Simulation summary

gaseous Mn(MeCp)(CO)2, name: dicarbonyl(methylcyclopentadienyl)manganese / binary-encounter-Bethe (BEB) theory on G0W0 levels//ωB97X-D3(BJ) (remark: not checked against measurements; a ground state's spin is unsure) / total electron-impact ionization cross section at 8 eV: 0.156 Å² / total electron-impact ionization cross section at 10 eV: 0.890 Å² / total electron-impact ionization cross section at 12 eV: 1.92 Å² / total electron-impact ionization cross section at 15 eV: 3.89 Å² / total electron-impact ionization cross section at 20 eV: 8.81 Å² / total electron-impact ionization cross section at 30 eV: 16.4 Å²
gaseous Cu(acac)(thf), name: (acetylacetonato)(tetrahydrofuran)copper / binary-encounter-Bethe (BEB) theory on Hartree-Fock orbitals with an ωB97M-V threshold (remark: not checked against measurements; its ionization threshold is unsure) / total electron-impact ionization cross section at 8 eV: 0.105 Å² / total electron-impact ionization cross section at 10 eV: 0.650 Å² / total electron-impact ionization cross section at 12 eV: 1.26 Å² / total electron-impact ionization cross section at 15 eV: 2.96 Å² / total electron-impact ionization cross section at 20 eV: 8.01 Å² / total electron-impact ionization cross section at 30 eV: 16.6 Å²
gaseous AlMe(acac), name: (acetylacetonato)(methyl)aluminium / binary-encounter-Bethe (BEB) theory on G0W0 levels//ωB97X-D3(BJ) (remark: not checked against measurements) / total electron-impact ionization cross section at 8 eV: 0.436 Å² / total electron-impact ionization cross section at 10 eV: 0.993 Å² / total electron-impact ionization cross section at 12 eV: 1.93 Å² / total electron-impact ionization cross section at 15 eV: 3.95 Å² / total electron-impact ionization cross section at 20 eV: 8.55 Å² / total electron-impact ionization cross section at 30 eV: 15.3 Å²
gaseous In(allyl), name: (allyl)indium / binary-encounter-Bethe (BEB) theory on G0W0 levels//ωB97X-D3(BJ) (remark: not checked against measurements; a structure keeps a stray imaginary mode) / total electron-impact ionization cross section at 8 eV: 0.142 Å² / total electron-impact ionization cross section at 10 eV: 0.977 Å² / total electron-impact ionization cross section at 12 eV: 1.92 Å² / total electron-impact ionization cross section at 15 eV: 3.59 Å² / total electron-impact ionization cross section at 20 eV: 6.36 Å² / total electron-impact ionization cross section at 30 eV: 10.1 Å²